First-principles data

Compound & Space group & Case & Functional & Remark & Result \\
\hline
Ca2InPN4 & P21 & - & r2SCAN meta-GGA & - & lattice contribution to the thermal conductivity at 300 K, maximized over direction (Boltzmann equation, r2SCAN functional) 8.18 W/(m·K) \\
GaAlP2 & P-4m2 & - & r2SCAN meta-GGA & - & lattice contribution to the thermal conductivity at 300 K, maximized over direction (Boltzmann equation, r2SCAN functional) 57.24 W/(m·K) \\
HgCd$_2$Se$_2$S & Cmc2$_1$ & - & r²SCAN+rVV10 & - & lattice contribution to the thermal conductivity at 300 K, maximized over direction (Boltzmann equation, r2SCAN functional) 1.08 W/(m·K) \\
RhSnS & P21/c & - & r²SCAN+rVV10 & - & lattice contribution to the thermal conductivity at 300 K, maximized over direction (Boltzmann equation, r2SCAN functional) 16.67 W/(m·K) \\
olivine-type MgAl$_2$S$_4$ & - & - & r²SCAN+rVV10 & - & lattice contribution to the thermal conductivity at 300 K, maximized over direction (Boltzmann equation, r2SCAN functional) 7.94 W/(m·K) \\
calcite-type InBO$_3$ & R$\bar{3}$c & - & r2SCAN meta-GGA & - & lattice contribution to the thermal conductivity at 300 K, maximized over direction (Boltzmann equation, r2SCAN functional) 16.72 W/(m·K) \\
wurtzite-derived Zn$_2$PN$_3$ & - & - & r2SCAN meta-GGA & - & lattice contribution to the thermal conductivity at 300 K, maximized over direction (Boltzmann equation, r2SCAN functional) 33.73 W/(m·K) \\
MgCd$_7$O$_8$ & P3m1 & - & r2SCAN meta-GGA & - & lattice contribution to the thermal conductivity at 300 K, maximized over direction (Boltzmann equation, r2SCAN functional) 7.92 W/(m·K) \\
Li$_2$MgSi & P$\bar{4}$3m & - & r2SCAN meta-GGA & - & lattice contribution to the thermal conductivity at 300 K, maximized over direction (Boltzmann equation, r2SCAN functional) 3.50 W/(m·K) \\
AgMg2AlTe4 & I-42m & - & r2SCAN meta-GGA & - & lattice contribution to the thermal conductivity at 300 K, maximized over direction (Boltzmann equation, r2SCAN functional) 2.97 W/(m·K) \\
Zn$_2$AsI & I$\bar{4}$2d & - & r2SCAN meta-GGA & - & lattice contribution to the thermal conductivity at 300 K, maximized over direction (Boltzmann equation, r2SCAN functional) 0.97 W/(m·K) \\
InSbSe$_4$ & P2/m & temperature: 300 & r²SCAN+rVV10 & without scattering by electrons & lattice contribution to the thermal conductivity at 300 K, maximized over direction (Boltzmann equation, r2SCAN functional) 6.81 W/(m·K); direction-averaged phonon thermal conductivity of the isotopically pure crystal at 300 K from the Boltzmann transport equation with r2SCAN 4.58 W/(m·K); phononic thermal conductivity κ$_{ph}$ parallel to the crystallographic a axis at 300 K from the BTE at the r2SCAN level 5.73 W/(m·K); b-axis lattice thermal conductivity at 300 K from the Boltzmann transport equation with r2SCAN 6.81 W/(m·K); r2SCAN BTE lattice thermal conductivity along c at 300 K 1.09 W/(m·K) \\
chalcopyrite ZnSnP$_2$ & I$\bar{4}$2d & - & r2SCAN meta-GGA & - & lattice contribution to the thermal conductivity at 300 K, maximized over direction (Boltzmann equation, r2SCAN functional) 38.78 W/(m·K) \\
Sr$_2$Bi$_2$Te$_5$ & P$\bar{3}$m1 & - & r²SCAN+rVV10 & - & lattice contribution to the thermal conductivity at 300 K, maximized over direction (Boltzmann equation, r2SCAN functional) 2.15 W/(m·K) \\
Ag2MgSiTe4 & I-4, No. 82 & temperature: 300 & r²SCAN+rVV10 & - & lattice contribution to the thermal conductivity at 300 K, maximized over direction (Boltzmann equation, r2SCAN functional) 0.86 W/(m·K); direction-averaged phonon thermal conductivity of the isotopically pure crystal at 300 K from the Boltzmann transport equation with r2SCAN 0.84 W/(m·K); Γ$_{4ph}$/Γ$_{total}$ of heat-carrying phonons at 300 K (r2SCAN, BTE) 25.4 %; Λ at κ$_{cum}$/κ$_L$ = 0.5 (r2SCAN phonon BTE, 300 K) 30.2 nm; phononic thermal conductivity κ$_{ph}$ parallel to the crystallographic a axis at 300 K from the BTE at the r2SCAN level 0.86 W/(m·K); b-axis lattice thermal conductivity at 300 K from the Boltzmann transport equation with r2SCAN 0.86 W/(m·K) \\
GaAlAsP & R3m & - & r²SCAN+rVV10 & - & lattice contribution to the thermal conductivity at 300 K, maximized over direction (Boltzmann equation, r2SCAN functional) 52.72 W/(m·K) \\
Ba$_5$Bi$_3$O & Fmmm & temperature: 300 & r2SCAN meta-GGA & - & lattice contribution to the thermal conductivity at 300 K, maximized over direction (Boltzmann equation, r2SCAN functional) 0.58 W/(m·K); direction-averaged phonon thermal conductivity of the isotopically pure crystal at 300 K from the Boltzmann transport equation with r2SCAN 0.52 W/(m·K); Γ$_{4ph}$/Γ$_{total}$ of heat-carrying phonons at 300 K (r2SCAN, BTE) 19.1 %; Λ at κ$_{cum}$/κ$_L$ = 0.5 (r2SCAN phonon BTE, 300 K) 10.7 nm; phononic thermal conductivity κ$_{ph}$ parallel to the crystallographic a axis at 300 K from the BTE at the r2SCAN level 0.58 W/(m·K); b-axis lattice thermal conductivity at 300 K from the Boltzmann transport equation with r2SCAN 0.46 W/(m·K) \\
Sr3Ga2O6 & I4/mmm & - & r2SCAN meta-GGA & - & lattice contribution to the thermal conductivity at 300 K, maximized over direction (Boltzmann equation, r2SCAN functional) 6.20 W/(m·K) \\
InAlN2 & P3m1 & temperature: 300 & r2SCAN meta-GGA & - & lattice contribution to the thermal conductivity at 300 K, maximized over direction (Boltzmann equation, r2SCAN functional) 98.34 W/(m·K); direction-averaged phonon thermal conductivity of the isotopically pure crystal at 300 K from the Boltzmann transport equation with r2SCAN 89.89 W/(m·K); Γ$_{4ph}$/Γ$_{total}$ of heat-carrying phonons at 300 K (r2SCAN, BTE) 5.2 %; Λ at κ$_{cum}$/κ$_L$ = 0.5 (r2SCAN phonon BTE, 300 K) 234.1 nm; phononic thermal conductivity κ$_{ph}$ parallel to the crystallographic a axis at 300 K from the BTE at the r2SCAN level 98.34 W/(m·K); b-axis lattice thermal conductivity at 300 K from the Boltzmann transport equation with r2SCAN 98.34 W/(m·K) \\
Cu$_2$GeTe$_2$S & Cc & temperature: 300, grain: 20 & r²SCAN+rVV10 & without scattering by electrons & lattice contribution to the thermal conductivity at 300 K, maximized over direction (Boltzmann equation, r2SCAN functional) 4.18 W/(m·K); direction-averaged phonon thermal conductivity of the isotopically pure crystal at 300 K from the Boltzmann transport equation with r2SCAN 3.43 W/(m·K); phononic thermal conductivity κ$_{ph}$ parallel to the crystallographic a axis at 300 K from the BTE at the r2SCAN level 4.06 W/(m·K); b-axis lattice thermal conductivity at 300 K from the Boltzmann transport equation with r2SCAN 3.47 W/(m·K); r2SCAN BTE lattice thermal conductivity along c at 300 K 2.53 W/(m·K) \\
GeSi2S6 & C2/c & - & r2SCAN meta-GGA & - & lattice contribution to the thermal conductivity at 300 K, maximized over direction (Boltzmann equation, r2SCAN functional) 3.41 W/(m·K) \\
GaAlN$_2$ & P3m1 & - & r²SCAN+rVV10 & - & lattice contribution to the thermal conductivity at 300 K, maximized over direction (Boltzmann equation, r2SCAN functional) 220.40 W/(m·K) \\
In$_2$GeTe & I$\bar{4}$2d & - & r2SCAN meta-GGA & - & lattice contribution to the thermal conductivity at 300 K, maximized over direction (Boltzmann equation, r2SCAN functional) 5.72 W/(m·K) \\
ZnBe$_3$Te$_4$ & P$\bar{4}$3m & - & r2SCAN meta-GGA & - & lattice contribution to the thermal conductivity at 300 K, maximized over direction (Boltzmann equation, r2SCAN functional) 24.18 W/(m·K) \\